First-principles data

optB88-vdW//rev-vdW-DF2 run on reaction Rh(cyclo[CCH2CH2CHCHCH2CH2CH])(acac)* → Rh(acac)* + cyclo[CCH2CH2CHCHCH2CH2CH]* on Rh(211), acac: acetylacetonate (remark: this method puts whole depositions too far uphill) finished: ΔE of reaction with adsorbates at infinite separation = -0.36 eV
r2SCAN+rVV10 run on amorphous Al2O3 with 7.2 OH per nm², reaction O-H* + MoO2Cl2 → O-MoO2Cl* + HCl at a full inhibitor layer of butyltrihydroxysilane (bound by Si(nBu)(OH)3 + OH* → SiC4H11O3* + H2O; 3.6 per nm²), less one molecule per cell,, 1.11 nm² cell (remark: not checked against measurements; one patch of a glass that a learned potential made; the separated products may be too high; the slab has a lower form) finished: overall reaction energy, separated reactants to separated products = -0.44 eV
r2SCAN+rVV10//rev-vdW-DF2 run on reaction Ir(EtCp)(cod)* → Ir(cod)* + (EtCp)* on Si-terminated IrSi(011) (axes b < a < c), cod: 1,5-cyclooctadiene (remark: this method puts whole depositions too far uphill) finished: ΔE of reaction with adsorbates at infinite separation = -2.41 eV
HSE06-D3(BJ)//r2SCAN+rVV10 run on Si(100)-(2×1) surface with every surface dimer terminated by one Cl per atom, etch step (*Si)2(*SiCl)Si• + F2(g) → (*Si)2(*SiCl)SiF + F(g) (the dangling bond taking F from F2), in-plane supercell area: 1.18 nm2 (remark: not checked against measurements; other bonds change too) finished: overall reaction energy, separated reactants to separated products = -4.09 eV
optB88-vdW//r2SCAN+rVV10 run on clean Ru(0001) surface, reaction [C6H15O3Si]* + Ru(PhEt)(Et-chd) → [C6H15O3Si]Ru(PhEt)* + Et-chd (Ru(PhEt)(Et-chd) = (1-ethyl-1,4-cyclohexadiene)(ethylbenzene)ruthenium) at a full inhibitor layer of trimethoxy(propyl)silane (bound by Si(nPr)(OMe)3 → SiC6H15O3* + ½ H2; 1.9 per nm²), 1.57 nm² periodic slab model (remark: not checked against measurements; a spectator ligand has slipped on or left its metal) finished: overall reaction energy, separated reactants to separated products = 1.94 eV
optB88-vdW//rev-vdW-DF2 run on dissociation of adsorbed CH2OH into CHOH* and H* on Si-terminated CoSi2(111) (remark: not checked against measurements) finished: ΔE of reaction with adsorbates at infinite separation = 0.17 eV
r2SCAN+rVV10//rev-vdW-DF2 run on decomposition of surface-bound COOH to surface-bound COH and oxygen adatom on W(110) (remark: not checked against measurements) finished: ΔE of reaction with adsorbates at infinite separation = -1.83 eV
rev-vdW-DF2 run on the reaction CCHCHCHCHCC* → CCHCHCCHCC* + H* on Mo(110) (remark: not checked against measurements) finished: ΔE of reaction with adsorbates at infinite separation = -0.28 eV
PBE0-D3(BJ) on r2SCAN+rVV10 geometries run on amorphous Y2Si2O7, reaction Si-O + H2O → Si-OH + H-O of one molecule with one Si-O bond, at one 1.7 Å bond picked for a low product, with the attacked Si bonded to 4 O, and the leaving O to 2 Si and 1 Y at angles of 128° and 139° to the bond (remark: the same calculation in r2SCAN+rVV10 missed its lab check on reaction energies; a learned potential made the glass; other bonds change too; the search is unsure in glasses with a metal) finished: energy change on reaction, starting from the free gas and the gas-free glass (negative when favoured) = -0.96 eV
RPBE//r2SCAN+rVV10 run on otherwise H-covered 4H-SiC(0001) with bilayer steps, reaction H2O(g) → OH* + H* (dissociative adsorption; OH goes to the Si atom and H to the C atom) at an atom of a step's edge and the lower terrace's nearest (bare C and bare Si), 2.62 nm² cell (remark: not checked against measurements) finished: product energy referenced to the separated reactants = -3.93 eV
HSE06-D3(BJ)//r2SCAN+rVV10 run on m-ZrO2(-111) surface hydroxylated with 4.5 bridge-bonded OH per nm², reaction O-H* + SiH2(NEt2)2 → O-SiH2(NEt2)* + HNEt2 (first ligand exchange), 1.33 nm² simulation cell (remark: not checked against measurements; the by-product is still bonded) finished: ΔE_rxn from the separated reactants to the adsorbed products, prior to desorption = -1.90 eV, product desorption energy = 1.06 eV
r2SCAN+rVV10 run on hydrogenated amorphous silicon, with 10% H (modelled as H12Si108), reaction Si-Si + NH3 → Si-NH2 + H-Si of one molecule with one Si-Si bond, mean over 3 typical bonds (remark: this method missed its lab check on reaction energies; a learned potential made the glass; some cells of the glass have a lower form; many such bonds gave no path; at some sites the search may have missed a lower form) finished: energy change on reaction, starting from the free gas and the gas-free glass (negative when favoured) = 1.46 eV
HSE06-D3(BJ)//r2SCAN+rVV10 run on amorphous SiO2 with 4.1 OH per nm², reaction GeH4 → GeH3* + H* (with the H going to the surface's O, opening one of the surface's Si-O bonds), 1.45 nm² cell (remark: not checked against measurements; one patch of a glass that a learned potential made; the reference surface relaxed to a lower form; the slab has a lower form) finished: E(adsorbed products) − E(separated reactants) = 0.32 eV
rev-vdW-DF2 run on dissociation of adsorbed Mo(PF3)2 into adsorbed Mo(PF3) and PF3 on Si-terminated hexagonal MoSi2(10-11) (remark: this method puts whole depositions too far uphill) finished: ΔE of reaction with adsorbates at infinite separation = 0.46 eV
r2SCAN+rVV10//rev-vdW-DF2 run on reaction cod* → cyclo[CH2CH2CHCHCH2CHCHCH]* + H* on Al/Ir-terminated IrAl(110), cod: 1,5-cyclooctadiene (remark: not checked against measurements) finished: ΔE of reaction with adsorbates at infinite separation = -0.10 eV
optB88-vdW//rev-vdW-DF2 run on IrCl3(a) + BH2(a) → IrCl2(a) + BH2Cl(a) on an Ir(111) surface (remark: this method puts whole depositions too far uphill; a bond is so stretched that an adsorbate may be little more than its pieces) finished: ΔE of reaction with adsorbates at infinite separation = -0.18 eV
RPBE//rev-vdW-DF2 run on TiHI3* + H* → TiI3* + H2* on Al-terminated Al3Ti(110) (remark: this method puts whole depositions too far uphill) finished: ΔE of reaction with adsorbates at infinite separation = 0.29 eV
rev-vdW-DF2 on r2SCAN+rVV10 geometries run on amorphous Al2SiO5, reaction Al-O + HF → Al-F + H-O of one molecule with one Al-O bond, at one 1.72 Å bond picked for a low transition state, with the attacked Al bonded to 4 O, and the leaving O to 1 Si and 1 Al at an angle of 156° to the bond (remark: the same calculation in r2SCAN+rVV10 missed its lab check on reaction energies; a learned potential made the glass; other bonds change too; the search is unsure in glasses with a metal; the molecule splits at another bond first; the attacked bond doesn't fully break) finished: energy change on reaction, starting from the free gas and the gas-free glass (negative when favoured) = -1.28 eV
optB88-vdW//rev-vdW-DF2 run on dissociation of adsorbed (CH3)3CNH into (CH3)3CN* and H* on Si-terminated TaSi2(10-12) (remark: not checked against measurements) finished: ΔE of reaction with adsorbates at infinite separation = 0.07 eV
rev-vdW-DF2 run on the reaction SiCl3CH3* → CH3* + SiCl3* on Si-terminated ZrSi2(021) (axes c < a < b) (remark: not checked against measurements) finished: ΔE of reaction with adsorbates at infinite separation = -1.11 eV
RPBE//r2SCAN+rVV10 run on unpassivated β-Si3N4 (10-10) surface, etch step Br2(g) → Br (on 1 N) + Br (on 1 Si), with the surface's N-Si parted (Br2 breaking its Br-Br bond), lateral cell size: 1.32 nm² (remark: not checked against measurements) finished: relative energy of the product (separated reactants = 0) = -2.47 eV
optB88-vdW//rev-vdW-DF2 run on reaction Al(N(CH3)2)(CH3)2* → Al(N(CH3)2)(CH3)* + CH3* on Al-terminated γ-TiAl(110) (remark: this method puts whole depositions too far uphill) finished: ΔE of reaction with adsorbates at infinite separation = -0.08 eV
rev-vdW-DF2//r2SCAN+rVV10 run on Ge(100)-(2×1) with H-Ge-Ge-H surface dimers (one H per dimer atom), reaction Ge-H* + GeH4 → Ge-GeH3* + H2, 1.28 nm² periodic slab model (remark: not checked against measurements; other bonds change too) finished: E(adsorbed products) − E(separated reactants) = -0.51 eV, overall reaction energy, separated reactants to separated products = -0.48 eV, by-product desorption energy = 0.03 eV
r2SCAN+rVV10 run on OH-terminated amorphous HfO2 (6.7 OH nm⁻²), reaction [CH3S]* + Hf(NMe2)4 → NMe2* + [CH3S]Hf(NMe2)3 (Hf(NMe2)4 = tetrakis(dimethylamido)hafnium) at a full inhibitor layer of methanethiol (bound by MeSH + OH* → CH3S* + H2O; 3.3 per nm²), less one molecule per cell,, 1.19 nm² periodic slab model (remark: not checked against measurements; in the adsorbed product the ligand only bridges to the surface; one patch of a glass that a learned potential made) finished: E(adsorbed products) − E(separated reactants) = -1.07 eV